Calculated properties

LDA on r²SCAN+rVV10 geometries predicts that a slab model of the tetragonal HfO2 (100) surface (P42/nmc, free-standing, 8 cation layers) (hkl for a 3.6 × 3.6 × 5.2 Å cell, ε_biax = -3%, bare) (remark: not checked against measurements) has an E_bulk(parent crystal, same strain) − E_bulk(monoclinic P21/c, unstrained) of 136.6 meV per cation.

harmonic transition-state theory on RPBE//rev-vdW-DF2 gives the reaction dmap* → CH3N(CH2)CH2CH(CH3)O* + H* on Ni-terminated δ-Ni2Si(100) (axes b < a < c) (dmap: 1-dimethylamino-2-propoxide) a log10 kf(200 °C) in s⁻¹ of 1.9, a log10 kf(300 °C) in s⁻¹ of 3.8, a log10 kf(400 °C) in s⁻¹ of 5.2 and a log10 of the reverse rate constant in s⁻¹ at 300 °C, per site at unit coverages of 7.2.

HSE06 on r²SCAN geometries gives a Ga atom (bonded to 4 O; 3.98 Å from the defect) at an O vacancy (charge 0; the missing O was bonded to 3 In; nearest metals In at 1.9 Å, In at 2.0 Å, In at 2.1 Å, Zn at 2.9 Å and Ga at 3.4 Å) in a-InGaZnO4 obtained at a quenching rate of 3 K ps⁻¹ (remark: such values missed their lab check; a learned potential made the glass; the sign means little, as η is near 1) a nuclear quadrupole coupling constant C_Q of ⁷¹Ga of 16.0 MHz.

r²SCAN + Boltzmann transport with a constant mean free path predicts that MgAgSb [F-43m, No. 216] (structure optimized with r2SCAN) (remark: this method missed its lab check; without dispersion, so weakly bound layers or chains may lie too far apart; the mean Hall coefficient's sign depends on the scattering that is assumed; the bands' parts of the mean Hall coefficient nearly cancel, so unequal scattering could change even its sign) has a weak-field ordinary Hall coefficient at 295 K of 1.24 ×10⁻¹⁰ m³/C.

transition-state theory on optB88-vdW//r²SCAN+rVV10 gives (benzene)(1,3-cyclohexadiene)ruthenium adsorbed on a full inhibitor layer of (dimethylamino)trimethylsilane (bound by SiMe3(NMe2) + H* → SiC3H9* + C2H7N; 0.7 per nm²) on model SiOCH: methylated a-SiO2, 2.8 Si-CH3 nm⁻², 1.4 OH nm⁻² (1.45 nm² supercell, gas pressure 10 Pa) (remark: not checked against measurements; one patch of a glass that a learned potential made; the slab may have a lower form; with estimated vibrations) a common logarithm of the fraction of sites occupied by the intact molecule at equilibrium at 250 °C, disregarding reactions of -6.9.

r²SCAN-D4//ωB97X-D3(BJ) predicts that gaseous SnCl(OH)2 (name: chlorodihydroxotin) (remark: not checked against measurements) has a VIE of 9.16 eV, an adiabatic IP of 8.40 eV, a vertical EA of 2.42 eV, an EA_adiab of 3.28 eV and a vertical detachment energy (VDE) of the anion of 3.83 eV.

TASK predicts that C on Si's site near the interface of nitrided SiO2 on the polar faces of 4H-SiC (5.8 Å into the 4H-SiC from interface 1, the Si face, (0001), of 4H-SiC against nitrided SiO2, at a site bonded to 4 C) (remark: one site in one model; one charge is only metastable; the same calculation in HSE06 missed its lab check) has a position of the +2/+1 charge transition level relative to the valence-band maximum of 4H-SiC of -0.56 eV, a position of the +1/0 charge transition level relative to the valence-band maximum of 4H-SiC of -0.31 eV, a position of the 0/-1 charge transition level relative to the valence-band maximum of 4H-SiC of 3.12 eV, a position of the 0/-2 charge transition level relative to the valence-band maximum of 4H-SiC of 3.07 eV and a position of the -1/-2 charge transition level relative to the valence-band maximum of 4H-SiC of 3.02 eV.

PBE0-D3(BJ) predicts that the gas-phase reaction SiMe3Cl + NH3 → SiMe2Cl(NH2) + CH4 has an absolute wavenumber of the transition state's imaginary normal mode of 1196 cm^-1, a breaking N-H bond length in the transition state of 1.394 Å, a breaking Si-C bond length in the transition state of 2.255 Å, a RTS(C-H) for bond formation of 1.296 Å and a RTS(Si-N) for bond formation of 1.911 Å.

HSE gives tetragonal ZrO2 in P42/nmc with La at 12.5% and Ge at 6.25% of the cation sites and O vacancies at 3.12% of the O sites for charge neutrality (zero pressure, one Zr26La4Ge2O62 SQS) (remark: the same calculation in r2SCAN+rVV10 missed its lab check; the tetragonal cell is distorted, and is tetragonal only on average) an average clamped static dielectric constant of 30.6, a smallest principal static relative permittivity, strain-clamped of 25.2, a second-largest principal static permittivity at constant strain of 28.6 and a largest principal low-frequency dielectric constant, clamped (fixed strain) of 37.9.

HSE06 (relaxed in HSE06) gives N on O's site in amorphous In-Ga-Zn oxide (In:Ga:Zn = 2:1:3) (at an O site originally bonded to Ga at 1.86 Å, Zn at 1.99 Å, Zn at 2.07 Å, In at 2.24 Å) (remark: a learned potential made the glass; not checked against measurements, and a related check on crystals missed; one site in one model) a transition level ε(+/0) measured down from the CBM of 0.95 eV, a transition level ε(0/-) measured down from the CBM of 1.53 eV, a transition level ε(+/-) measured from the VBM of 1.06 eV, a transition level ε(+/0) measured from the VBM of 1.35 eV and a transition level ε(0/-) measured from the VBM of 0.77 eV.

PBEsol on r²SCAN+rVV10 geometries gives a shorted MFM stack of RhAl(110)/o-ZrO2(001) (Pca21)/RhAl(110) (monodomain ferroelectric 8 cation layers thick, CsCl-phase RhAl strained to be commensurate with it, sharp interfaces, zero of polarization at cubic fluorite) (remark: the same calculation in r2SCAN+rVV10 missed its lab check; includes any change in the interface's bonding) a switching-induced shift of the electron injection barrier (P away from minus toward the electrode) of -0.20 eV.

r²SCAN+rVV10 predicts that monoclinic HfO2, space group P21/c, doped with calcium (3.12% of cation sites) and containing 1.56% compensating oxygen vacancies (coherent with the (001) plane of the polar phase at +1% biaxial strain, in its own most stable orientation, one SQS supercell (Hf31CaO63)) has a volumetric mass density of 9.878 g/cm³ and an effective polar-mode frequency of 334 cm^-1.

r²SCAN+rVV10//rev-vdW-DF2 gives the reaction RuF5(g) + 5/2 chd(g) → Ru(s) + 5/2 C6H6(g) + 5 HF(g) (chd: 1,3-cyclohexadiene) (remark: this method missed its lab check, putting depositions too far uphill) an electronic contribution to the reaction energy of -4.37 eV, a free energy change of the reaction at 200 °C, 1 bar of each gas of -6.88 eV, a free energy change of the reaction at 300 °C, 1 bar of each gas of -7.37 eV and a free energy change of the reaction at 400 °C, 1 bar of each gas of -7.86 eV.

r²SCAN predicts that a defect pair of a hydrogen interstitial defect and a tantalum dopant on a zirconium site in monoclinic ZrO2 (charge 0, C1 symmetry, local vibrational mode: the highest of 3, mainly a stretch of Ta-H) has a Δω_harm (H→D at the defect) of -544.1 cm^-1 and a ratio of harmonic wavenumbers before and after replacing the H atom in the defect with deuterium of 1.406.

HSE06 + transition-state theory with r²SCAN prefactors predicts that amorphous indium tin oxide (In:Sn = 9:1 in atomic ratio) with interstitial hydrogen (N = 153 atoms, sample 5) (remark: a learned potential made the glass; the activation energy is too high, to judge by measurements) has a log10 of the defect diffusion coefficient in cm²/s for charge state +1 at 100 °C of -16.5, a log10 of the defect diffusion coefficient in cm²/s for charge state +1 at 200 °C of -13.5, a log10 of the defect diffusion coefficient in cm²/s for charge state +1 at 300 °C of -11.6 and a log10 of the defect diffusion coefficient in cm²/s for charge state +1 at 400 °C of -10.3.

B2GP-PLYP-D3(BJ)//ωB97X-D3(BJ) predicts that the gas-phase DI channel e⁻ + MoBr(CO)3 → 2e⁻ + Mo(CO)3⁺ + Br (remark: not checked against measurements) has a thermodynamic threshold (T = 0 K) of 11.25 eV.

scalar-relativistic r²SCAN gives an isolated pair of neutral B and Re atoms (lowest electronic state found, the interaction energy over the bare nuclei's repulsion) (remark: not checked against measurements) a screening function of the repulsive pair potential at 0.5 Å of 0.0539 and a screening function of the repulsive pair potential at 0.6 Å of 0.0362.

r²SCAN+rVV10//rev-vdW-DF2 gives the Langmuir–Hinshelwood reaction between Al(CH3CH(CH2)CH3)2* and NiCl2* yielding Al(CH3CH(CH2)CH3)2Cl* and NiCl* on the Al/Ni-terminated NiAl(110) slab (remark: the same calculation in rev-vdW-DF2 missed its lab check; the saddle has no imaginary mode on a rigid slab) a reaction barrier referenced to the separately adsorbed reactants of 0.38 eV.

r²SCAN + T-matrix and Boltzmann transport predicts that a zinc interstitial defect in C [Fd-3m, No. 227] (defects of charge +2, ignoring scattering from mobile carriers) (remark: this method missed its lab check on dopants that give free carriers; may not be converged in the phonon mesh) has a concentration of defects at which the phonon thermal conductivity at 300 K falls by 10% of 9e+17 cm⁻³ and a concentration of defects at which the phonon thermal conductivity at 300 K falls by 50% of 1e+19 cm⁻³.

r²SCAN+rVV10//rev-vdW-DF2 predicts that the reaction Rh(EtCp)(chd)(g) + 13 (CH3)2NNH2(g) → Rh(s) + 13 CH3NCH2(g) + 13 HCN(g) + 43/2 H2(g) (chd: 1,3-cyclohexadiene) (remark: this method missed its lab check, putting depositions too far uphill) has an electronic contribution to the reaction energy of 27.82 eV, a free energy change of the reaction at 200 °C, 1 bar of each gas of -1.88 eV, a free energy change of the reaction at 300 °C, 1 bar of each gas of -6.75 eV and a free energy change of the reaction at 400 °C, 1 bar of each gas of -11.70 eV.

ωB97M-V//ωB97X-D3(BJ) gives the gas-phase reaction Mo(MeCp)(CO)2(NO) + Si(OH)4 → Mo(OSi(OH)3)(CO)2(NO) + MeCpH (second reactant: a molecular model of a silanol, in a model with no Si-H; surface modeled: silica; MeCpH: 1-methylcyclopentadiene) (remark: not checked against measurements; the saddle lies below the separated products; another of the model's groups binds in the highest saddle, which may lie too low; part of the path wasn't followed, so the barrier may be higher) an enthalpy of activation at 298 K (singlet pathway, from separated reactants) of 108.3 kJ mol⁻¹.

HSE06 + transition-state theory with a kT/h prefactor gives an intact In–O bond close to the interface between amorphous SiO2 and the amorphous InGaZnO4 beneath it (model 2) (0.2 Å into the amorphous SiO2 from interface 2, total charge 0, reaction: In-O + H2O → In-OH + H-O) (remark: one path at one site in one model; the bonds that change differ from those named; the reactants have a lower arrangement; not checked against measurements) a log10 of the ZPE-corrected forward rate constant in s⁻¹ at 125 °C of 3.8 and a log10 of the ZPE-corrected forward rate constant in s⁻¹ at 400 °C of 7.7.

GGA-PBEsol predicts that monoclinic P21/c ZrO2 doped with 18.8% Sn on the cation sites (zero pressure, one Zr26Sn6O64 SQS) has an average clamped static dielectric constant of 20.7, a smallest principal static relative permittivity, strain-clamped of 16.6, a second-largest principal static permittivity at constant strain of 21.0 and a largest principal low-frequency dielectric constant, clamped (fixed strain) of 24.5.

r²SCAN+rVV10 gives the reaction Hf(NEtMe)4 → Hf(NEtMe)3* + NEtMe* (Hf(NEtMe)4 = tetrakis(ethylmethylamido)hafnium) at a full inhibitor layer of acetic acid (bound by AcOH → C2H3O2* + ½ H2; 7.4 per nm²), less one molecule per cell, on clean W(110) (1.48 nm² supercell) (remark: not checked against measurements; from a constrained structure, not a true saddle; the inhibitors move aside, over an unknown barrier) an ETS relative to the separated reactants of 4.20 eV, an activation barrier from the adsorbed state of 4.80 eV and a transition-state energy difference between the inhibited and uninhibited surfaces (inhibited − uninhibited, each at its best site) of 7.47 eV.